DFT results

Task: estimate the SevenNet-l3i5 (machine-learned potential) result for Mg₂Co₂Si in P4/mbm (remark: without LO-TO splitting).
Answer: top zone-centre optical mode 395 cm⁻¹

Task: estimate the PET-MAD-S 1.6 (machine-learned potential) result for Cs2Ag2HfS4 in C222 (remark: without LO-TO splitting).
Answer: top zone-centre optical mode 360 cm⁻¹

Q: What does SevenNet-l3i5 (machine-learned potential) give for MgCd₂Sn₂Te₅ in R3̄m (remark: without LO-TO splitting)?
A: The top zone-centre optical mode is 164 cm⁻¹.

Task: estimate the MACE-MPA-0 (machine-learned potential) result for HfReIr2Co2Al2 in P-4m2 (remark: without LO-TO splitting).
Answer: top zone-centre optical mode 299 cm⁻¹

Task: estimate the DFT (PBEsol) result for LaScAl₂O₆ in Imm2 (remark: without LO-TO splitting).
Answer: top zone-centre optical mode 748 cm⁻¹

Q: What does rVV10 give for RuF₂I₂ in Cmmm (remark: not the ground state; without LO-TO splitting)?
A: The top zone-centre optical mode is 508 cm⁻¹.

Task: estimate the PET-OMAD-S (machine-learned potential) result for HfV₃Ga₂C₂ in P3m1 (remark: without LO-TO splitting).
Answer: top zone-centre optical mode 705 cm⁻¹

Q: What does MACE-MPA-0 (machine-learned potential) give for TaRu₄ in I4/m (remark: without LO-TO splitting)?
A: The top zone-centre optical mode is 172 cm⁻¹.